Simulation summary

When NaHF2 (01-12) covered by FeCo (110) is calculated with r2SCAN+rVV10 (remark: this method failed a lab check: work of separation), the work per unit area to separate the interface into two free surfaces is 0.297 J/m^2.

When Cmcm SrSn(111) on Cc Cu2SnS3(010) is calculated with r2SCAN+rVV10 (remark: this method failed a lab check: work of separation), the work per unit area to separate the interface into two free surfaces is 1.49 J/m^2.

We ran r2SCAN+rVV10 on CuInS2 (101) covered by RuAs2 (010), fit 2 and found that its work per unit area to separate the interface into two free surfaces is 1.05 J/m^2, its closest atomic contact across the interface is 2.23 angstrom and its interfacial dipole energy is -0.243 eV.

When Co2MnSi (211) covered by YB4 (110) is calculated with r2SCAN+rVV10, the work per unit area to separate the interface into two free surfaces is 3.58 J/m^2, the closest atomic contact across the interface is 1.94 angstrom and the contact potential difference is 0.152 eV.

We ran r2SCAN+rVV10 on hexagonal BN (0001) covered by K (111) (remark: this method failed a lab check: work of separation) and found that its work per unit area to separate the interface into two free surfaces is 0.142 J/m^2.

We ran r2SCAN+rVV10 on P63/mmc Li3As(0001) on P63/m Si3N4(10-10) and found that its work per unit area to separate the interface into two free surfaces is 2.21 J/m^2, its closest atomic contact across the interface is 1.86 angstrom and its interfacial dipole energy is -2.60 eV.

We ran r2SCAN+rVV10 on monoclinic Ga2O3 (100) covered by InGaAs2 (001) [zincblende (100)] and found that its work per unit area to separate the interface into two free surfaces is 0.648 J/m^2, its closest atomic contact across the interface is 2.00 angstrom and its interfacial dipole energy is 0.263 eV.

When Ti5Si3 (10-10) covered by In (110) is calculated with r2SCAN+rVV10, the work per unit area to separate the interface into two free surfaces is 2.67 J/m^2, the closest atomic contact across the interface is 2.69 angstrom and the contact potential difference is 0.474 eV.

We ran r2SCAN+rVV10 on Al2O3 (11−20) (corundum type) covered by Pd (111) (remark: this method failed a lab check: a work of adhesion's change between two substrates) and found that its reversible work per unit area to separate the interface into two free surfaces is 1.23 J/m^2, its work of adhesion (lesser of the work of separation and twice the metal surface energy) is 1.23 J/m^2 and its contact angle (CA) is 111 °. Experimentally, Pd on Al2O3 (α) has a work of adhesion of 1 J/m² ((0001) face, liquid metal, in He, sessile drop contact angle).

We ran r2SCAN+rVV10 on I41/amd Sn(100) on Pm-3m PaIr3(111) and found that its work per unit area to separate the interface into two free surfaces is 2.71 J/m^2, its closest atomic contact across the interface is 2.68 angstrom and its contact potential difference is -0.156 eV.

When Au(111) on MgGa2O4(001) (spinel structure) is calculated with r2SCAN+rVV10 (remark: this method failed a lab check: a work of adhesion's change between two substrates), the reversible work per unit area to separate the interface into two free surfaces is 0.720 J/m^2, the work of adhesion (lesser of the work of separation and twice the metal surface energy) is 0.724 J/m^2 and the contact angle (CA) is 114 °.

We ran r2SCAN+rVV10 on BaSnO3 (110) covered by Ag3PO4 (110) and found that its work per unit area to separate the interface into two free surfaces is 1.11 J/m^2, its closest atomic contact across the interface is 2.18 angstrom and its interfacial dipole energy is -0.220 eV.

We ran r2SCAN+rVV10 on fluorite-type CaF2 (111) covered by Au (001) (remark: this method failed a lab check: a work of adhesion's change between two substrates) and found that its reversible work per unit area to separate the interface into two free surfaces is 0.440 J/m^2, its work of adhesion (lesser of the work of separation and twice the metal surface energy) is 0.438 J/m^2 and its contact angle (CA) is 133 °.

We ran r2SCAN+rVV10 on CrB4 (001) covered by Au (111) and found that its work per unit area to separate the interface into two free surfaces is 2.96 J/m^2, its closest atomic contact across the interface is 2.19 angstrom and its contact potential difference is 0.319 eV.

We ran r2SCAN+rVV10 on bcc W (110) covered by AlB2-type YSi2 (10-11) and found that its work per unit area to separate the interface into two free surfaces is 3.77 J/m^2, its closest atomic contact across the interface is 2.47 angstrom and its contact potential difference is -0.775 eV.

When cubic CdSe (100) covered by CaHBr (001) is calculated with r2SCAN+rVV10, the work per unit area to separate the interface into two free surfaces is 0.202 J/m^2, the closest atomic contact across the interface is 3.27 angstrom and the interfacial dipole energy is -0.366 eV.

We ran r2SCAN+rVV10 on P-3m1 MgI2(0001) on C2/c SrSiO3(10-1) and found that its work per unit area to separate the interface into two free surfaces is 0.203 J/m^2, its closest atomic contact across the interface is 3.06 angstrom and its interfacial dipole energy is -0.135 eV.

When Sc2O3 (110) covered by Ta (110), fit 2 is calculated with r2SCAN+rVV10 (remark: this method failed a lab check: work of separation), the work per unit area to separate the interface into two free surfaces is 1.85 J/m^2.

When CuInSe2 (101) covered by La2O2Se (0001) is calculated with r2SCAN+rVV10, the work per unit area to separate the interface into two free surfaces is 0.477 J/m^2, the closest atomic contact across the interface is 1.90 angstrom and the interfacial dipole energy is -1.12 eV.

We ran r2SCAN+rVV10 on P63mc BeO(10-10) on F-43m NbFeSb(100) and found that its work per unit area to separate the interface into two free surfaces is 1.31 J/m^2, its closest atomic contact across the interface is 1.91 angstrom and its interfacial dipole energy is -0.391 eV.

When GeAsSe (001) covered by Mg (10-11), fit 2 is calculated with r2SCAN+rVV10 (remark: this method failed a lab check: work of separation), the work per unit area to separate the interface into two free surfaces is 1.07 J/m^2.

When GaSb (110) covered by Cu3VS4 (110) is calculated with r2SCAN+rVV10, the work per unit area to separate the interface into two free surfaces is 0.718 J/m^2, the closest atomic contact across the interface is 2.39 angstrom and the interfacial dipole energy is -0.0474 eV.

When P63/mmc C(0001) on I4/mmm BaO2(110) is calculated with r2SCAN+rVV10 (remark: this method failed a lab check: work of separation), the work per unit area to separate the interface into two free surfaces is 0.428 J/m^2.

When As2S3 (010) covered by WS2 (0001) is calculated with r2SCAN+rVV10, the work per unit area to separate the interface into two free surfaces is 0.285 J/m^2, the closest atomic contact across the interface is 3.15 angstrom and the interfacial dipole energy is -0.00967 eV.

When La2O2S (0001) covered by YH2 (111) is calculated with r2SCAN+rVV10 (remark: this method failed a lab check: work of separation), the work per unit area to separate the interface into two free surfaces is 0.870 J/m^2.

We ran r2SCAN+rVV10 on GaSb (110) covered by Ti3Al (10-10) (remark: this method failed a lab check: work of separation) and found that its work per unit area to separate the interface into two free surfaces is 2.25 J/m^2.

We ran r2SCAN+rVV10 on ZnF2 (101) covered by Ir (111) (remark: this method failed a lab check: work of separation) and found that its work per unit area to separate the interface into two free surfaces is 1.08 J/m^2.

When Fm-3m BaF2(111) on P-421m BaSe3(101), fit 2 is calculated with r2SCAN+rVV10, the work per unit area to separate the interface into two free surfaces is 0.387 J/m^2, the closest atomic contact across the interface is 2.55 angstrom and the interfacial dipole energy is -0.134 eV.

When MgO (100) covered by RuSb2 (010), fit 2 is calculated with r2SCAN+rVV10, the work per unit area to separate the interface into two free surfaces is 0.373 J/m^2, the closest atomic contact across the interface is 3.15 angstrom and the interfacial dipole energy is 0.354 eV.

We ran r2SCAN+rVV10 on ZnAs (100) covered by ThN (100) (remark: this method failed a lab check: work of separation) and found that its work per unit area to separate the interface into two free surfaces is 1.56 J/m^2.

When scheelite-type PbWO4 (001) covered by Cu (001) is calculated with r2SCAN+rVV10 (remark: this method failed a lab check: a work of adhesion's change between two substrates), the reversible work per unit area to separate the interface into two free surfaces is 0.880 J/m^2, the work of adhesion (lesser of the work of separation and twice the metal surface energy) is 0.883 J/m^2 and the contact angle (CA) is 124 °.

When WSe2 (0001) covered by KI (110), fit 2 is calculated with r2SCAN+rVV10, the work per unit area to separate the interface into two free surfaces is 0.206 J/m^2, the closest atomic contact across the interface is 3.50 angstrom and the interfacial dipole energy is -0.0621 eV.